Calculated properties

the MoTi4C4(001) surface (space group #87) (film 4.3 angstroms in thickness) was studied in r2SCAN+SOC, where its workfunction equals 3.77 eV.

Within DFT-HSE06, the Pd3W(100) surface (space group #139) (film 7.7 angstroms in thickness) is found to have a workfunction of 4.97 eV.

The (100) surface of LuAu3 (space group Pmmn) (4.9 Å film) was studied in HISS+SOC, where its workfunction equals 4.40 eV.

the InNb4C2Se(11-20) surface (space group #187) (film 6.5 angstroms in thickness) was studied in DFT-r2SCAN, where its workfunction equals 3.88 eV.